Within r²SCAN+rVV10, a-Hf0.39Al0.36Ti0.25O1.82 (remark: a learned potential made the glass) is found to have a mass density ρm of 6.284 g cm⁻³, an elastic modulus of 154 GPa, a mean number of nearest neighbours around a cation of 5.66, an average bond length d_avg of 1.978 Å and an energy of formation of -3.44 eV per atom.

a-SiAlOxNy (Si:Al = 77:23, O:N = 80:20) was studied in r²SCAN+rVV10 (remark: a learned potential made the glass), where its mass density ρm equals 2.576 g cm⁻³, its elastic modulus equals 110 GPa, its mean number of nearest neighbours around a cation equals 4.06, its average bond length d_avg equals 1.686 Å and its energy of formation equals -2.55 eV per atom.

a-Zn0.32Al0.31In0.28Sn0.09O1.385 was studied in r²SCAN+rVV10 (remark: a learned potential made the glass), where its mass density ρm equals 5.283 g cm⁻³, its elastic modulus equals 108 GPa, its mean number of nearest neighbours around a cation equals 4.81, its average bond length d_avg equals 1.994 Å and its energy of formation equals -2.17 eV per atom.

a-Ge0.23Sb0.11Se0.42S0.24 was studied in r²SCAN+rVV10 (remark: a learned potential made the glass), where its mass density ρm equals 3.975 g cm⁻³, its elastic modulus equals 17.3 GPa, its CN_avg equals 2.58, its average bond length d_avg equals 2.389 Å and its energy of formation equals -0.220 eV per atom.

a-Sn0.76In0.11Ga0.08Zn0.05O1.855 was studied in r²SCAN+rVV10 (remark: a learned potential made the glass), where its mass density ρm equals 6.488 g cm⁻³, its elastic modulus equals 129 GPa, its mean number of nearest neighbours around a cation equals 5.70, its average bond length d_avg equals 2.063 Å and its energy of formation equals -1.76 eV per atom.

Within r²SCAN+rVV10, a-Hf0.51Al0.34Si0.15O1.83 (remark: a learned potential made the glass) is found to have a mass density ρm of 6.601 g cm⁻³, an elastic modulus of 143 GPa, a mean number of nearest neighbours around a cation of 5.43, an average bond length d_avg of 1.971 Å and an energy of formation of -3.43 eV per atom.

a-Ge0.44Sb0.2Se0.36 was studied in r²SCAN+rVV10 (remark: a learned potential made the glass), where its mass density ρm equals 5.127 g cm⁻³, its elastic modulus equals 36.0 GPa, its CN_avg equals 3.11, its average bond length d_avg equals 2.544 Å and its energy of formation equals -0.0425 eV per atom.

Within r²SCAN, amorphous Co0.38Ni0.38P0.24 alloy (remark: a learned potential made the glass) is found to have a mass density ρm of 7.927 g cm⁻³, a CN_avg of 11.7, an average bond length d_avg of 2.464 Å and an energy of formation of -0.220 eV per atom.